{"compound": "antipolar Pbca phase of Hf0.5Zr0.5O2 with 12.5% cation-site Gd and 6.25% anion-site F substitution", "system": "zero external stress, random alloy modelled by one Hf14Zr14Gd4O60F4 SQS", "method": "r²SCAN+rVV10", "average Bader charge of Gd [e]": 2.22, "average Bader charge of Hf [e]": 2.73, "average Bader charge of Zr [e]": 2.69, "average Bader charge of O [e]": -1.36, "average Bader charge of F [e]": -0.82}
{"compound": "monoclinic (P21/c) ZrO2 with Gd on 12.5% of cation sites and F on 6.25% of anion sites", "system": "zero external stress, random alloy modelled by one Zr28Gd4O60F4 SQS", "method": "r²SCAN+rVV10", "average Bader charge of Gd [e]": 2.21}